LiYI4 (P2/m), nanosheet, 2-layer stack by rev-vdW-DF2 => cleavage energy 0.2 J m⁻²
PbCdSe2 (R3m), Sb substituting for Se (3-fold site), 1 in 14 by HSE (remark: doubtful: it includes the strain energy of another functional's geometry) => ΔE_sub 2.3 eV
Pb3Sn2S3Se2 (I4mm) by WC (remark: doubtful: the gap is so narrow that the bands may be inverted) => CBM effective mass 0.29 m_e
zinc metastannate (Pnc2), neutral V_O defect (site 4 of 4), 40-atom host supercell by DD-r²SCANH => calculated widest band gap in the vicinity of the Fermi level 3.111 eV, calculated energy of the lowest unoccupied state relative to the highest occupied state 3.111 eV [expt.: ZnSnO3 (phase not stated): band gap = 3.5 eV (1e+20 carriers per cm³)]
Ti3IrCo2 (P4/mmm), Mn_Co defect, 1 out of 8 by GGA-PBEsol (remark: doubtful) => net spin magnetisation per cell 6.153 Bohr magnetons
Sc4Ir3(0001) surface (R-3m), 21.9 Å thick film by r²SCAN+SOC => E_surf 1.2 J m⁻²
Y5S7 (C2/m), neutral V_Y defect (site 3 of 3), S-rich limit, 36-atom supercell by r²SCAN+rVV10 => formation energy -2.0 eV
NiSeS (P213), (001) surface, 5.7 Å film by HSE => ionization potential 5.9 eV
MgZrN2 (I41/amd), (101) surface, 8.0 Å film by HISS => calculated minimum direct band gap 3.247 eV
In2AlBSb4 (Pmm2), Ga_B defect, 1 out of 4 by mBEEF (remark: doubtful: it includes the strain energy of another functional's geometry) => ΔE_sub -2.2 eV
pentatitanium trisilicide (P6_3/mcm), Ru_Ti defect (15-fold site), 1 out of 20 by HSE => density of states N(E) averaged over approximately EF ± 0.4 eV 0.485 states/eV per atom
WPO5 (C2/c), S substituting for O (site 1 of 3), 1 in 20 by HSE (remark: doubtful: the average over energy may be far from the value at the Fermi level itself, and can even change the other way) => density of states N(E) averaged over approximately EF ± 0.4 eV 0.168 states/eV per atom